Compound  System  Functional  Bond length from Ce to the ligand's alcohol O [Å]  Bond length from Ce to the ligand's carboxyl O [Å]  Shortest bond length from Ce to water [Å]  Longest bond length from Ce to water [Å]
Ce(C₄H₄O₆)(H₂O)₆²⁺ (aq)  square antiprismatic, singlet, ligand bound by 1 alcohol O and 1 carboxyl O, protonated at alcohol O and carboxyl O; ligand, in any protonation state: L-tartrate  B3LYP-D4/C-PCM with no outer waters  2.089  2.334  2.450  2.540